Calculated properties

1. RhSi/diamond (100) metal-semiconductor junction: r2SCAN with HSE06 band edges (remark: this method failed its lab check) φ_Bn 4.59 eV, φ_Bp 0.70 eV
2. TiB2/3C-SiC (100) metal-semiconductor junction: r2SCAN with HSE06 band edges (remark: this method failed its lab check) φ_Bn -0.35 eV, φ_Bp 2.57 eV
3. Nb (110) in contact with tetragonal zirconia-type ZrO2 (001): r2SCAN+rVV10 with HSE06 band edges φ_Bn 1.14 eV
4. YGe/AlGaN2 (10-10) metal-semiconductor junction: r2SCAN with HSE06 band edges (remark: this method failed its lab check) φ_Bn 1.51 eV, φ_Bp 2.68 eV
5. WIr/Si (111) metal-semiconductor junction: r2SCAN with HSE06 band edges (remark: this method failed its lab check) φ_Bn 0.63 eV, φ_Bp 0.49 eV
6. TaIr3/3C-SiC (110) metal-semiconductor junction: r2SCAN with HSE06 band edges (remark: this method failed its lab check) φ_Bn 0.86 eV, φ_Bp 1.37 eV
7. cubic FeNi3 (110)/hexagonal AlN (11-20) stack: r2SCAN+rVV10 with HSE06 band edges (remark: this method failed a lab check: a barrier's change between two metals on one substrate) φ_Bn 3.14 eV, φ_Bp 2.51 eV
8. GaN with an a-Al0.5Ca0.5O0.76N0.33 overlayer: r2SCAN with hybrid band edges (remark: a learned potential made the glass; this method failed a lab check: barrier for electrons) conduction-edge offset (Al0.5Ca0.5O0.76N0.33 relative to GaN) 1.554 eV
9. I4/mmm SrGa4(112) on P4/nmm SnO(001): r2SCAN+rVV10 with HSE06 band edges (remark: this method failed a lab check: a barrier's change between two metals on one substrate) φ_Bn -0.25 eV, φ_Bp 0.49 eV
10. Tl (0001) in contact with YF3 (010): r2SCAN+rVV10 with HSE06 band edges φ_Bn 3.08 eV
11. Re(0001) on CeO2(111) (fluorite structure): r2SCAN+rVV10 with HSE06 band edges φ_Bn 0.77 eV
12. Sr/AlGaSb2 (001) metal-semiconductor junction: r2SCAN with HSE06 band edges (remark: this method failed a lab check: a barrier's change between two contacts on one III–V crystal; this method failed a lab check: a barrier's change between two nitrides or other such compounds on Si or Ge) φ_Bn 0.37 eV, φ_Bp 0.48 eV